Calculations on hexagonal TiSiO4 in P6_3mc with r²SCAN (remark: doubtful) yield an orientationally averaged effective hole mass (harmonic average) of 1.806 m_e.
Calculations on Ta3NbRu4 in I4/mmm with rSCAN (remark: doubtful: it includes the strain energy of another functional's geometry) yield a ΔEf of -0.32 eV per atom.
With HSE06@PBE, we obtain for rutile-type CaBr2 in P4_2/mnm (-1% axial strain in the [110] direction) a computed electronic band gap of 5.84 eV.
Calculations on trigonal Mg6S5Te in P3m1 with PBEsol yield a frequency of the lowest Γ-point optical mode (negative values denote imaginary frequencies) of 28.15 cm^-1.
Calculations on monoclinic NbTaCN in C2 with PBE yield a ΔEf of -0.73 eV per atom.
Calculations on tetragonal ordered InAs0.5Sb0.5 in P-4m2 with RPBE+D3 yield a mean atomic volume of 32.6 Å³/atom.
With mBJ, we obtain for tetragonal InZn2AgSe4 in I-42m (0.5 GPa) a computed electronic band gap of 1.59 eV.
Calculations on monoclinic Al2GaInSe6 in Cm with MS2 yield a me* of 0.28 m_e.
With PBEsol, we obtain for cubic AlInHg in F-43m a mean density of states in a window of roughly ±0.2 eV centred on EF of 0.341 states/eV per atom and an average Fermi velocity of 11.40 10⁵ m/s.
With LDA (VWN), we obtain for monoclinic Co5Ir in C2/m (+1.5% [100] uniaxial strain, lateral dimensions fixed) a mean density of states in a window of roughly ±0.2 eV centred on EF of 1.462 states/eV per atom, an electron spin polarization in an energy window around EF of -29.27 % and a max. atomic spin moment ms of 1.745 Bohr magnetons.
With PBEsol+D3(BJ), we obtain for PbFCl-type BaFI (+1.6% [100] uniaxial strain, lateral dimensions fixed) (remark: doubtful) an orientationally averaged effective hole mass (harmonic average) of 0.903 m_e.
Calculations on tetragonal ZnPbO2 in P4/nmm ((001) plane strained biaxially by +3%) with PBE+D3(BJ) yield a frequency of the lowest Γ-point optical mode (negative values denote imaginary frequencies) of 27.83 cm^-1.
With PBE, we obtain for orthorhombic CdAg2 in Immm ((001) plane strained biaxially by +2.4%) a mean atomic volume of 19.4 Å³/atom.
With LDA, we obtain for SiGe in P3m1 a ΔEf of 0.03 eV per atom.
Calculations on trigonal Ru2CoSi6 in P-3m1 with PET-OMat-S (machine-learned potential) yield a mean atomic volume of 14.5 Å³/atom.
Calculations on monoclinic GaMnCa2F9 in P2_1 with PBE+U yield a max. atomic spin moment ms of 4.670 Bohr magnetons.